DFT results

When the Co(i)–Al(Si) pair in silicon (charge 0, spin 1, about C3v symmetry, nucleus: Si with 4 Si at 2.35 to 2.36 Å, 4.58 Å from the atom with the most spin, mean of 3 alike) is calculated with HSE06 (remark: the isotropic part lacks core polarization), the ²⁹Si a_iso is -4.21 MHz and the ²⁹Si dipolar hyperfine coupling T (A∥ = a_iso + 2T) is -0.53 MHz.